| formula | space group | case | method | remark | result |
|---|---|---|---|---|---|
| ScAgCr2O8 | I-4m2 | - | PET-OMat-S (machine-learned potential) | - | bulk elastic modulus 97 GPa |
| GaCa2Si | Amm2 | - | optB88-vdW | - | V/N 25 Å^3/atom |
| Ta2BiInO8 | P-1 | -0.8% equibiaxial strain in (001) | HSE06 | without LO-TO splitting | highest-frequency Γ mode without LO–TO splitting 885 cm^-1 |
| NaICl2 | C2/c | -1% biaxial strain in the (001) plane | HSE06 | - | calculated band-gap energy 2.8 eV |
| AgCOBr | Pmn2_1 | - | HSE06+D3 | - | calculated band-gap energy 4.0 eV |
| ordered Mg0.2Zn0.8S0.2Se0.8 | R3m | P = 4.5 GPa | r2SCAN | - | calculated band-gap energy 2.2 eV |
| AuCrO2 | Cmcm | - | PBEsol+DMFT | - | largest persistent d-electron local moment in the paramagnet 2.887 μ_B; largest instantaneous d-electron local moment 3.037 μ_B |
| ordered Sn0.5Ge0.5O | P4mm | -4.5% equibiaxial strain in (001) | HSE06 | - | calculated band-gap energy 0.8 eV |
| Hf4CN3 | Pmmm | - | AM05 | - | E_f -1.8 eV/atom |
| GaInPoSe2 | Cc | - | r2SCAN | - | E_f -0.6 eV/atom |
| AgIr2Sc3 | P4/mmm | - | PBEsol | doubtful | near-Fermi-level density of states (DOS, window half-width ≈ 0.2 eV) 0.440 states/eV per atom |
| Cd3Zn2Se2Te3 | R3m | +0.75% biaxial strain in the (0001) plane | PBEsol | - | strain-induced change in total energy 0.886 meV per atom; average in-plane stress (tensile positive) 0.645 GPa |
| GaPdPt2 | P4/mmm | - | HSE06 | - | θ_D from elastic constants 261.5 K |
| LiAgCu | P3m1 | on the lattice of PdAgCu | r²SCAN+D3(BJ) | - | calculated band-gap energy 0.0 eV |
| ordered Ba0.5Sr0.5CaOTe | P3m1 | +1.2% equibiaxial strain in (0001) | r2SCAN | without LO-TO splitting | highest-frequency Γ mode without LO–TO splitting 553 cm^-1 |
| ordered Hf0.75Ti0.25O2 | P-43m | - | r2SCAN | - | cell parameter a 5.029 Å; volumetric mass density 9.286 g/cm3; average nearest-neighbor distance 1.992 Å |
| B5P3Sb2 | R3m | +2% biaxial strain in the (0001) plane | PBEsol | - | lowest zone-center optical phonon frequency (negative if imaginary) 79.42 cm^-1 |
| GaCd2Ag | R3m | - | r2SCAN | - | volumetric mass density 8.609 g/cm3; average nearest-neighbor distance 2.920 Å; cell parameter a 3.108 Å; c-axis lattice parameter 27.83 Å; average nearest-neighbor distance at the 12-coordinate Cd site 3.020 Å |
| stannite copper manganese tin selenide | - | -1% equibiaxial strain in (001) | LDA | - | total magnetic moment per atom 0.6 μB/atom |
| Sn2Ru6Zr3Ge | Immm | - | PET-OMat-S (machine-learned potential) | - | bulk elastic modulus 192 GPa |
| LaRhSn3 | I4mm | - | r2SCAN | - | V/N 25 Å^3/atom |
| MoGeSi | P-62m | - | optB88-vdW | - | near-Fermi-level density of states (DOS, window half-width ≈ 0.2 eV) 0.668 states/eV per atom |
| HfAuAl | P63/mmc | - | SevenNet-l3i5 (machine-learned potential) | - | lowest zone-center optical phonon frequency (negative if imaginary) -59.87 cm^-1 |
| CoIrRuNb | Pmmm | P = 6 GPa | HISS | - | V/N 13 Å^3/atom |